Simulation summary

- cleavage of the Si–N bond in the silicon nitride model cluster Si(NHSiH3)2F-NHSiH3 by aqueous HF2⁻ in the presence of NH4⁺, reactants plus 3 explicit H2O, preformed etchant complex conc. 1 M, associative mechanism: ωB97M-V/C-PCM//B3LYP-D4 (remark: this method missed its lab check) Gibbs free energy of the reactant complex relative to the separated reactants at 25 °C 33.2 kJ mol⁻¹, G_rel of the 1st TS (forming Si–F bond, 25 °C, zero at separated reactants) 57.2 kJ mol⁻¹, Gibbs energy change from the separated reactants to the first intermediate (adduct) at 25 °C 25.3 kJ mol⁻¹, Gibbs free energy change from the isolated reactants to the second transition state (involving 2 H transfers) at 25 °C 36.6 kJ mol⁻¹, second-intermediate free energy referenced to the free reactants (adduct, 25 °C) 9.9 kJ mol⁻¹, free energy at 25 °C of the third activated complex (cleavage of the Si-N bond) with the separated reactants taken as zero 25.4 kJ mol⁻¹
- aqueous cleavage of the Si-C bond of Si(OH)3-CH2NH2 (a cluster model of a low-k film, as made or after a plasma) by HF2⁻, associative pathway, 3 additional explicit waters, etchant concentration 1 mol/L: r2SCAN-D4/SMD//B3LYP-D4 (remark: this method missed its lab check) Gibbs free energy of the reactant complex relative to the separated reactants at 25 °C -33.7 kJ mol⁻¹, G_rel of the 1st TS (forming Si–F bond, 25 °C, zero at separated reactants) -1.9 kJ mol⁻¹, relative Gibbs energy of the intermediate adduct (25 °C, separated reactants taken as zero) -15.7 kJ mol⁻¹, Gibbs energy of the Si–C cleavage/H-transfer transition state (TS2) at 25 °C measured from the reactants at infinite separation 75.7 kJ mol⁻¹, ΔG of the product complex vs. separated reactants (25 °C) -136.1 kJ mol⁻¹
- Ge(SiH3)2(OH)–SiH3 + H2O (aqueous Ge–Si cleavage, SiGe cluster model), direct reaction in pure water with 3 more waters included explicitly, no intermediate adduct: ωB97M-V/SMD//B3LYP-D4 (remark: this method missed its lab check) Gibbs free energy of the reactant complex relative to the separated reactants at 25 °C 12.7 kJ mol⁻¹, ΔG(separated reactants → TS, 25 °C) for concerted Ge–O formation, Ge–Si cleavage and H transfer 164.1 kJ mol⁻¹, ΔG of the product complex vs. separated reactants (25 °C) 1.4 kJ mol⁻¹
- Si–Si bond-breaking reaction in H2O solution between the HF2⁻ anion and the SiH-Si backbond of the H-saturated Si9 single-dimer cluster representing the Si(100) surface, 3 additional explicit water molecules, 1 M etchant, direct pathway without adduct formation: r2SCAN-D4/SMD//B3LYP-D4 (remark: this method missed its lab check) Gibbs free energy of the reactant complex relative to the separated reactants at 25 °C 30.4 kJ mol⁻¹, Gibbs free energy of the first transition state (Si-F bond formation and Si-Si bond cleavage) relative to the separated reactants at 25 °C 112.5 kJ mol⁻¹, Gibbs free energy of the intermediate (bond cleaved, new group on the central atom) relative to the separated reactants at 25 °C 89.4 kJ mol⁻¹, Gibbs free energy change from the isolated reactants to the second transition state (involving 2 H transfers) at 25 °C 96.6 kJ mol⁻¹, ΔG of the product complex vs. separated reactants (25 °C) -40.7 kJ mol⁻¹
- cleavage of the Si–N bond of the silicon nitride cluster model SiF3-NHSiH3 by HCl in aqueous solution, reactants plus 3 explicit H2O, preformed etchant complex conc. 1 M, associative mechanism: r2SCAN-D4/SMD//B3LYP-D4 (remark: this method missed its lab check) Gibbs free energy of the reactant complex relative to the separated reactants at 25 °C 22.2 kJ mol⁻¹, G_rel of the 1st TS (forming Si–O bond, 25 °C, zero at separated reactants) 35.8 kJ mol⁻¹, Gibbs energy change from the separated reactants to the first intermediate (adduct) at 25 °C 30.0 kJ mol⁻¹, Gibbs free energy change from the isolated reactants to the second transition state (involving 2 H transfers) at 25 °C 31.1 kJ mol⁻¹, second-intermediate free energy referenced to the free reactants (adduct, 25 °C) -11.0 kJ mol⁻¹, Gibbs energy of the third transition state relative to the separated reactants (Si-Cl forms and Si-N breaks, 25 °C) 42.5 kJ/mol
- H3PO4-promoted Si–O bond cleavage by water in the titanium silicate cluster Si(OH)3-OTi(OH)3 in aqueous solution, associative pathway, 3 additional explicit waters, etchant concentration 1 mol/L: ωB97M-V/SMD//B3LYP-D4 (remark: this method missed its lab check; includes the metal's uptake of water; the metal may hold too few waters; forms with a further bridge, which can be much lower, were left out) Gibbs free energy of the reactant complex relative to the separated reactants at 25 °C 10.6 kJ mol⁻¹, Gibbs energy change from the separated reactants to the first intermediate (adduct) at 25 °C 56.1 kJ mol⁻¹, Gibbs free energy of the second transition state (H transfer) relative to the separated reactants at 25 °C 86.5 kJ mol⁻¹, second-intermediate free energy referenced to the free reactants (adduct, 25 °C) 81.0 kJ mol⁻¹, ΔG‡ for Si-O cleavage with H transfer via TS3 measured from the separated reactants at 25 °C 84.5 kJ mol⁻¹, ΔG of the product complex vs. separated reactants (25 °C) 34.2 kJ mol⁻¹
- aqueous Si–C hydrolysis by H2O in SiC or SiCO modeled as a Si(OH)3-CH2SiH3 cluster, no further explicit waters, etchant at 1 mol/L, direct path with no adduct: PBE0-D3(BJ)/SMD//B3LYP-D4 (remark: this method missed its lab check) Gibbs free energy of the reactant complex relative to the separated reactants at 25 °C 5.5 kJ mol⁻¹, Gibbs energy of the transition state relative to the separated reactants (Si-O forms, Si-C breaks and H transfer, 25 °C) 196.8 kJ/mol, ΔG of the product complex vs. separated reactants (25 °C) -62.6 kJ mol⁻¹
- the aqueous cleavage of the Si-As bond of SiH2(OH)-AsH2 (a cluster model of arsenic-doped silicon) by F⁻, 3 further explicit waters, etchant at 1 mol/L, associative path: r2SCAN-D4/SMD//B3LYP-D4 (remark: this method missed its lab check) Gibbs free energy of the reactant complex relative to the separated reactants at 25 °C 15.7 kJ mol⁻¹, G_rel of the 1st TS (forming Si–F bond, 25 °C, zero at separated reactants) 39.2 kJ mol⁻¹, Gibbs energy change from the separated reactants to the first intermediate (adduct) at 25 °C 22.5 kJ mol⁻¹, ΔG_TS2 relative to the free reactants (Si-As breaking, T = 25 °C) 30.1 kJ mol⁻¹, ΔG(IM2) relative to isolated reactants (bond cleaved, new group on central atom, T = 25 °C) 16.9 kJ mol⁻¹, free energy of the third activated complex (H transfer) relative to the sum of the individual reactant free energies at 25 °C 12.4 kJ mol⁻¹